GGA-PBEsol predicts that Sr2OI2 (Cmmm, no. 65) has a calculated energy gap of 2.4 eV.
WC predicts that Cd2SSe (P-4m2, no. 115) ((001) biaxial strain, ε = -3.6%) has a calculated energy gap of 0.5 eV.
HSEsol gives a 2D slab of ZrS2 (+1.5% equibiaxial in-plane strain) a calculated energy gap of 2.2 eV.
r2SCAN meta-GGA predicts that KAgBr2 (P-3m1, no. 164) has a calculated energy gap of 2.8 eV.
DFT-LDA predicts that Ta2W2C3N (Fmm2, no. 42) has a calculated energy gap of 0.0 eV.
PBE0@PBE gives Al4P3As (Amm2, no. 38) ((001) biaxial strain, ε = -3.6%) a calculated energy gap of 2.3 eV.
GGA-PBE predicts that YAuH2O4 (Pm, no. 6) has a calculated energy gap of 0.0 eV.
HSE06@PBE gives Li2ClBr (R-3m) a calculated energy gap of 6.1 eV.